Calculated properties

## Ta2Ti3N5 (P-6m2)
r2SCAN+D3(BJ)-ATM results
enthalpy of formation: -1.57 eV per atom

## MgSeO₄ (magnesium selenate) (I-4, No. 82)
DFT-r2SCAN results
enthalpy of formation: -1.53 eV per atom
measured: MgSeO4 (phase not stated): formation enthalpy -1.673 eV/atom (298 K)

## SnBaNaK (F-43m, No. 216)
DFT-HSE06 results
remark: doubtful: it includes the strain energy of another functional's geometry
enthalpy of formation: -0.33 eV per atom

## Pd4AuSn (C2)
DFT-PBEsol results
enthalpy of formation: -0.35 eV per atom

## HgCuAs (P6₃mc, No. 186)
PET-MAD-S 1.6 (machine-learned potential) results
enthalpy of formation: 0.15 eV per atom

## CuSi (Immm, No. 71)
r2SCAN+SOC results
enthalpy of formation: 0.08 eV per atom

## Zn₂HgSe₃ (Imm2, No. 44)
DFT (LDA) results
remark: doubtful: it includes the strain energy of another functional's geometry
enthalpy of formation: -0.50 eV per atom

## ZnPtLa (P6₃/mmc, No. 194)
DFT-HSE06 results
enthalpy of formation: -0.96 eV per atom

## Mg2CdZnSe4 (Amm2)
AM05 results
enthalpy of formation: -0.89 eV per atom

## Al₂GaPSb₂ (Imm2, No. 44)
DFT-r2SCAN results
enthalpy of formation: -0.33 eV per atom

## Hf6Ga2C (P4/mmm)
DFT-PBEsol results
enthalpy of formation: -0.41 eV per atom

## Zr2SSe2Te (P3m1)
r2SCAN+rVV10 results
enthalpy of formation: -1.52 eV per atom